Computed values

Compound	Space group	System	Theory	Remark	Result
alpha-quartz silicon(IV) oxide	-	substitutional P on the Si site adjacent to substitutional Zr on the Si site, charge 0, spin 1/2, about C1 symmetry, nucleus: O with 1 Si at 1.63 Å, 1 P at 1.73 Å and 1 Zr at 2.76 Å, 1.73 Å from the atom with the most spin	HSE06 hybrid DFT	this charge is never the stable one	¹⁷O Fermi contact term -151 MHz; ¹⁷O dipolar hyperfine coupling T (A∥ = a_iso + 2T) -27.7 MHz; quadrupolar coupling constant χ of oxygen-17 -5.83 MHz; asymmetry parameter of the electric-field-gradient (EFG) tensor 0.62; Voronoi spin population of the atom 0.172 electrons; s contribution to the site's PAW-sphere spin magnetisation 0.017 electrons
a-InGaZnO4 obtained at a quenching rate of 270 K ps⁻¹	-	O atom (neighbours Ga at 1.82 Å (which has 5 O), Ga at 1.94 Å (5 O), In at 2.18 Å (6 O)), defect-free, quenched sample 5, rearranged to a lower form, 1 eV broadening, energy scale calibrated to ZnO's measured peak	r2SCAN with a full core hole	such values missed their lab check; a learned potential made the glass	O K-edge absorption threshold (taken at a cross-section of 0.25 Mb) 532.24 eV; centre of gravity of the oxygen K-edge X-ray absorption spectrum over 528–548 eV 538.72 eV; energy of the 1st of 2 peaks in the oxygen K-edge X-ray absorption spectrum 534.0 eV; O K-edge XAS peak position (peak 2 of 2) 539.3 eV
carbon (C)	Fd-3m, cubic	substitutional Si dopant adjacent to a C interstitial, charge +1, C1 but nearly Cs symmetry, local vibrational mode: the 2nd highest of 3	RPBE at r2SCAN's lattice	-	harmonic frequency 1621 cm^-1
amorphous In-Ga-Zn oxide (In:Ga:Zn = 2:1:2)	-	O atom (bonded to 2 In and 1 Ga; 3.32 Å from the defect) at an O vacancy holding one H (charge +1; as H on metal; the missing O was bonded to 1 In and 3 Zn; nearest metals Zn at 1.9 Å, Zn at 2.3 Å, Zn at 2.5 Å, In at 2.8 Å and Zn at 3.8 Å)	HSE06 on r2SCAN geometries	such values missed their lab check; a learned potential made the glass	nuclear quadrupole coupling constant C_Q of ¹⁷O 4.68 MHz
amorphous ternary oxide containing indium and zinc in a mole ratio of 5 to 1	-	Zn atom (neighbours O at 2.03, 2.09, 2.10 and 2.15 Å; H at 1.76 Å; nearest metal Zn at 2.79 Å; 1.76 Å from the defect) at interstitial H (charge -1; as H on metal; nearest metals Zn at 1.8 Å, In at 2.0 Å, In at 3.3 Å, In at 3.3 Å and In at 3.4 Å)	LAK on r2SCAN geometries	such values missed their lab check; a learned potential made the glass; usually not the lowest form at this charge	⁶⁷Zn quadrupole coupling C_Q (eQV_zz/h) 12.4 MHz; EFG tensor asymmetry 0.09
MoN	Pnma	Ge migration by the vacancy mechanism, on Mo's site, paired with a vacancy of Mo, axes b < c < a	optB86b-vdW on r2SCAN geometries	not checked against measurements; the perfect host can distort, which makes this less sure; a structure wasn't relaxed in its final electronic state	vacancy–solute binding energy, positive for attraction 0.81 eV
a-In–Ga–Zn–O with cation ratio In:Ga:Zn = 1:4:1	-	Ga atom (with a share of the trapped electrons; neighbours O at 1.91, 1.93, 1.93 and 2.32 Å; nearest metal Ga at 2.59 Å; 1.78 Å from the defect) at an O vacancy (charge 0; the missing O was bonded to 3 Ga and 1 Zn; nearest metals Ga at 1.4 Å, Ga at 1.8 Å, Ga at 2.4 Å, Zn at 2.5 Å and Ga at 3.7 Å)	LAK ΔSCF on r2SCAN geometries	not checked against measurements; a learned potential made the glass	gallium 2p core-level binding energy minus its mean value in the film without defects -0.78 eV
adsorbate-free RuAl(110)	-	ordered monolayer of the phosphonic acid C6H7O3P (R-PO(OH)2 → RPO3* + H2, R = phenyl), 3.99 molecules per nm², 2 per cell	optB88-vdW on rev-vdW-DF2 geometries	not checked against measurements; r2SCAN+rVV10's magnetism here may be an artefact	reaction energy per molecule relative to the uncoated surface and gas-phase molecules (negative = favorable) -2.52 eV